Computed values

| crystal | space group | case | functional | remark | result |
|---|---|---|---|---|---|
| amorphous Si₃N₄ with 4.3×10¹⁴ cm⁻² NH₂ and 4.3×10¹⁴ cm⁻² NH | - | reaction N-H* + Hf(NMe2)4 → N-Hf(NMe2)3* + HNMe2 (Hf(NMe2)4 = tetrakis(dimethylamido)hafnium) at a full inhibitor layer of butanoic acid (bound by nPrCOOH + NH2* → C4H7O2* + NH3; 4.3 per nm²), 1.16 nm² cell | HSE06-D3(BJ)//r2SCAN+rVV10 | not checked against measurements; from a constrained structure, not a true saddle; its edge-sharing tetrahedra may be unusually reactive; one patch of a glass that a learned potential made; the slab has a lower form | transition-state energy (relative to the separated reactants) 4.44 eV; activation barrier (from the adsorbed state) 5.21 eV; shift of the transition-state energy by the inhibitor (inhibited less uninhibited surface, each at its best site) 5.37 eV |
| 4-layer stack of H-MoTe2 in AbA CaC AcA CbC stacking | - | sites lettered from the bottom, anions in capitals | rev-vdW-DF2 with spin-orbit coupling | not checked against measurements | valence band maximum relative to the vacuum above (at K) -4.956 eV; share of the valence band maximum on layer 1 from the bottom 49 %; share of the valence band maximum on layer 2 from the bottom 1 %; share of the valence band maximum on layer 3 from the bottom 1 %; share of the valence band maximum on layer 4 from the bottom 49 %; conduction band minimum relative to the vacuum above (at 0.60 of the way from Γ to K) -4.189 eV |
| Rh self-diffusion along the coincidence interface of Rh(111) with N-terminated WC-type TaN(0001) | - | matched at 16:13 surface cells, rotated by 13.9°, TaN strained by 1.5% and 1.5% | DFT-PBEsol | the same calculation in r2SCAN missed its lab check; an idealized interface | formation energy of the Rh vacancy 0.44 eV; formation energy of the Rh self-interstitial 4.87 eV |
| InGaZnO₄ (amorphous) | - | O atom (bonded to 1 In, 1 Ga and 1 Zn; 3.04 Å from the defect) at an O vacancy holding two H (charge 0; as two H on metals; the missing O was bonded to 1 In, 1 Ga and 1 Zn; nearest metals Ga at 1.9 Å, Zn at 2.3 Å, In at 2.5 Å, Ga at 2.8 Å and Ga at 3.1 Å) | LAK on r2SCAN geometries | such values missed their lab check; a learned potential made the glass; includes a lasting rearrangement of the glass | quadrupole coupling C_Q of ¹⁷O 4.86 MHz |
| rhombohedral CaSi₂ (calcium disilicide) | R3̄m, no. 166 | V_Si center, site of multiplicity 6 and symmetry 3m, lowest such form found | r2SCAN + dilute-defect thermodynamics with r2SCAN vibrations | this method missed its lab check on diffusion in compounds | log10 of the equilibrium concentration per lattice site at 400 °C (stoichiometric crystal) -6.6; log10 of the equilibrium concentration per lattice site at 400 °C (0.2 at.% excess Ca) -2.2; log10 of the equilibrium concentration per lattice site at 400 °C (0.2 at.% excess Si) -8.9 |
| 4H-carborundum | - | Cu_Si center, 4H polytype, charge -2, spin 1/2, on the hexagonal site of Si, about Cs symmetry, nucleus: Cu with 4 C at 2.01 to 2.05 Å, part of the defect and with the most spin | r2SCAN on HSE06 geometries | - | net spin on the atom (in its Voronoi cell) 0.387 electrons |
| gas-phase reaction Ru(C6H6)(cod) → Ru(C6H6) + cod | - | cod: 1,5-cyclooctadiene | ωB97M(2)//PBE0-D3(BJ) | not checked against measurements | bond dissociation enthalpy at 298 K 407.2 kJ/mol |
| amorphous InGaZnO_x (In/Ga/Zn molar ratio 4/2/3) | - | O atom (bonded to 2 Ga and 2 Zn; 3.98 Å from the defect) at interstitial H (charge -1; as a hydroxyl; nearest metals Zn at 2.4 Å, Zn at 2.6 Å, Ga at 2.7 Å, In at 2.8 Å and In at 2.8 Å) | LAK on r2SCAN geometries | such values missed their lab check; a learned potential made the glass; metals trap two of the electrons, and in HSE06 such forms are almost never as stable as charge +1 | quadrupole coupling C_Q of ¹⁷O -2.67 MHz |
| dried a-SiO₂ with strained, exposed Si atoms and 1.4 free OH groups per nm² | - | Hf atom (bonded to 4 Br, and to O of the surface) of intact adsorbed HfBr4, coverage 0.69 per nm² | r2SCAN ΔSCF on r2SCAN+rVV10 geometries | its lab check passed, but had no case like this; one small patch, and a learned potential made the glass; the surface is metastable, as it has a lower form; its calibration, in a metal, may not carry over; at best metastable, as a reacted form is lower; less sure for a transition metal in a compound | core-level Hf 4f7/2 binding energy (from the vacuum level of the adsorbate-free surface, calibrated to one measured line) 23.21 eV |
| aqueous cleavage of the Sb-O bond of Sb(OH)2-OSb(OH)2 (a cluster model of the native oxide of a III-V compound of Sb) by HCl | - | 3 further explicit waters, etchant at 1 mol/L, its parts already together, associative path | LC-ωPBE-D3(BJ)/SMD//B3LYP-D4 | this method missed its lab check; in ωB97M-V/SMD it lies below a neighboring minimum, so is no barrier from that side | Gibbs energy of the first transition state relative to the separated reactants (Sb-Cl forms and H transfer, 25 °C) 6.5 kJ/mol |
| first transition structure for scission of the Si-Sn bond of Si(OH)₃-SnH₃, a molecular model of SiGeSn, by the F⁻ ion in water | - | 3 further explicit waters, etchant at 1 mol/L, associative path; at this point: Si-F forms | B3LYP-D4/C-PCM | - | Si-Sn distance (bond to the leaving group) 2.565 Å; magnitude of the imaginary frequency 124 cm-1; Si-F distance (forming bond) 2.177 Å; angle between the forming bond and the bond to the leaving group 79 degrees |
| one Al atom on free-standing graphene with a Stone-Wales defect | - | where it lands | r2SCAN+rVV10 | - | Bader charge of Al 0.87 e; shortest Al-C distance 2.32 Å |